First-principles data

Q: What does r2SCAN shifted to the HSE06 gap give for YNbO4 [P2/c]?
A: The static refractive index n(0) is 2.10, the high-frequency dielectric constant ε∞ is 4.42, the RI at 589 nm is 2.15, the long-wavelength Δn is 0.125, the birefringence at 589 nm is 0.137 and the constringence is 36.